First-principles data

SnTiZrSiO8 (#119); SevenNet-0 (machine-learned potential) (remark: doubtful: the cell and its end members may not have kept one structure); energy of mixing from Zr2SnSiO8 and Ti2SnSiO8 in the I-4m2 structure 42.48 meV/atom